Calculated properties

* Mo(110) with no preadsorbed species, band of the antisymmetric deformation of CH3 bonded to three Mo (mixed with the umbrella of CH3 bonded to three Mo; the lower in wavenumber of 2 such; one mode per cell) at the reacting site after the step Pt(MeCp)Me3 → Pt(MeCp)Me2* + Me*, in-plane cell area of 1.1 nm²: rev-vdW-DF2 (remark: such values missed their lab check in r2SCAN+rVV10; other bonds also changed, which the equation doesn't show; the product may have lower forms) band position (harmonic approximation) 1190 1/cm
* 4H-SiC (P63mc), Mo at an interstitial site, 4H polytype, charge +2, spin 1, about Cs symmetry, nucleus: Mo with 6 C at 2.13 to 2.30 Å and 6 Si at 2.20 to 2.57 Å, part of the defect and with the most spin: DFT-HSE06 (remark: transition-metal guests' couplings missed their lab check; the ground state is unsure; the orbital term is left out, and may be large) isotropic ⁹⁵Mo hyperfine coupling a 53.1 MHz, anisotropic ⁹⁵Mo hyperfine constant b (A∥ = a + 2b) -9.91 MHz
* SiO2(101) (α-cristobalite, 4.9 single silanols/nm²), band of the O-H stretch of hydrogen-bonded OH bonded to Si (one mode per cell) at the reacting site before the step O-MoOCl3* + H2O → O-MoOCl2(OH)* + HCl (earlier: MoOCl4 binds at O-H and loses Cl as HCl), in-plane cell area of 1.6 nm²: r2SCAN+rVV10 (remark: such values missed their lab check in r2SCAN+rVV10; rough for a hydrogen-bonded group) band position with Morse anharmonic correction 3460 1/cm
* reaction Rh(MeCp)(chd)* → Rh(cyclo[C(CH2)CHCHCHCH])(chd)* + H* on Rh(111) precovered with 1.3 (MeCp) per nm², 1.57 nm² cell, chd: 1,3-cyclohexadiene: harmonic transition-state theory on optB88-vdW//rev-vdW-DF2 (remark: the same calculation in rev-vdW-DF2 missed its lab check on clean surfaces' barriers; any barrier to entering the layer is left out; may be too fast, as any rise to the separated fragments isn't counted) log10(s_r) at 300 °C, with s_r the reactive sticking coefficient without blocking by the layer 0.0
* N_O substitutional defect near the SiO2/Al0.25Ga0.75N interface, polar-face model, interface 2 between Al0.25Ga0.75N (N face, (000-1)) and amorphous SiO2, 2.5 Å into the SiO2, 2 Si nearest neighbours: TASK (remark: one site in one model; includes a wider rearrangement of the stack; not converged with the cell's size; the same calculation in HSE06 missed its lab check) effective correlation energy U_eff at charge state +2 -0.32 eV, effective correlation energy U_eff at charge state +1 0.15 eV
* w-AlN, Cr at the Al position, Q = +2, S = 1/2, point group ~Cs: r2SCAN on HSE06 geometries spin population summed over all Al atoms 0.04 electrons, spin population summed over all Cr atoms 1.04 electrons, spin population summed over all N atoms -0.09 electrons
* (010)-oriented monoclinic HfO2 between two (001)-oriented TiN electrodes, O atom (bonded to 3 Hf at 1.97 to 2.78 Å; 3.0 Å from the defect's centre; 4.5 Å into the monoclinic HfO2(010) from the electrode's outer plane) at interstitial O (4.1 Å into the monoclinic HfO2(010) from the electrode's outer plane) in a stack: LAK ΔSCF on r2SCAN geometries (remark: atoms' shifts narrowly missed their lab check; one small model of the interface; the stack has a lower, rebuilt form; includes a wider rearrangement of the stack; atoms move off their sites; the oxide's binding energies are probably too high) Fermi-level-referenced O 1s binding energy (calibrated with one measured line) 530.74 eV
* amorphous indium-gallium oxide (1:5 In:Ga), O atom (neighbours Ga at 1.88 Å (which has 4 O), Ga at 1.88 Å (4 O), Ga at 1.94 Å (4 O)), defect-free, melt-quenched sample 5, broadened by 1 eV, energy scale aligned to the experimental peak of ZnO: LAK with a full core hole on r2SCAN geometries (remark: not checked against measurements; a learned potential made the glass) maximum cross-section σ_max of the 1st of 3 O K-edge absorption peaks 1.14 Mb, O K-edge absorption cross section at the 2nd of 3 peaks 1.03 Mb, O K-edge NEXAFS cross section at the 3rd of 3 maxima 0.52 Mb
* gaseous IrHF, name: fluorohydridoiridium: G0W0@ωB97X-D3(BJ)//ωB97X-D3(BJ) (remark: not checked against measurements; a ground state's spin is unsure) binding energy of occupied level 7, counted from the highest, with levels of like energy grouped 13.5 eV, binding energy of occupied level 8, counted from the highest, with levels of like energy grouped 14.2 eV, binding energy of occupied level 9, counted from the highest, with levels of like energy grouped 14.2 eV, binding energy of occupied level 10, counted from the highest, with levels of like energy grouped 15.1 eV, binding energy of occupied level 11, counted from the highest, with levels of like energy grouped 34.7 eV
* TiSi2O6 in non-crystalline form, one NO molecule, at one cell's bottleneck, in a ring of 2 Ti, 4 Si and 6 O atoms, centred 1.88 Å from the nearest atom of the undisturbed glass, closest contact N to O 2.46 Å: r2SCAN on r2SCAN+rVV10 geometries (remark: not checked against measurements; a learned potential made the glass; the search can miss sites where the gas takes an electron or reacts; counted from a lower form of the glass) energy barrier for diffusion along the easiest path through the glass (highest point minus lowest-energy site) 1.09 eV
* isolated Zr adatom at a close-packed step edge of Ta(110): transition-state theory on RPBE with PBEsol's prefactor (remark: the same calculation in r2SCAN+rVV10 missed its lab check on barriers) terrace hopping rate per path at 25 °C 7e+07 s⁻¹, terrace hopping rate per path at 100 °C 5.3e+08 s⁻¹, terrace hopping rate per path at 250 °C 5.3e+09 s⁻¹, terrace hopping rate per path at 400 °C 1.9e+10 s⁻¹
* second transition state for cleavage of the Si–O bond in the SiO2 cluster model Si(OSiH3)F2-OSiH3 by OH⁻ in water, 4 further explicit waters, etchant at 1 mol/L, associative path; at this point: Si-O breaks: B3LYP-D4/C-PCM length of the Si–O bond to the leaving group 2.729 Å, magnitude of the unstable-mode frequency 71 1/cm